compound & space group & functional & density [g/cm³] & energy above competing phases [meV/atom] & states at Fermi level [per eV per atom] \\
\hline
ZrAsTe & P4/nmm & optB86b-vdW & 6.98 & 48 & 0.33 \\